Simulation summary

Within r²SCAN, a neutral arsenic vacancy defect in B4P2AsSb (space group R3m) (72-atom supercell) is found to have a net μ_spin per cell of 1 μ_B and a highest spin moment of any atom of 0.260 μ_B.
A neutral silver interstitial in AgScCs2F6 (space group Fm-3m) (40-atom supercell) was studied in r²SCAN, where its net μ_spin per cell equals 1 μ_B and its highest spin moment of any atom equals 0.113 μ_B.
Within r²SCAN, a (001)-oriented YP5 surface (space group P21/m) (10.3 Å slab) is found to have a mean NN distance of 2.286 Å, a separation of the film's two opposite outermost atomic planes of 8.666 Å and a shortest interatomic distance d_min of 2.133 Å.
The (101) surface of Mn3B2 (space group P4/mbm) (3.8 Å film) was studied in HSE06, where its calculated band gap equals 0.0 eV.
Tin substituting for indium in InAgGeS4 (space group I-4) (substituted fraction x = 1/5) was studied in r²SCAN, where its net μ_spin per cell equals 1 μ_B and its highest spin moment of any atom equals 0.175 μ_B.
BaNi3 (space group P63/mmc) was studied in PBEsol, where its mean atomic volume equals 19 Å³/atom.
Lead substituting for silver in ZnAgRbSe2 (space group C2/m) (substituted fraction x = 1/6) was studied in r²SCAN, where its net μ_spin per cell equals 1 μ_B and its highest spin moment of any atom equals 0.320 μ_B.
Within TM, the (100) surface of SrInP (space group P4/nmm) (8.6 Å film) is found to have an electron work function of 3.4 eV.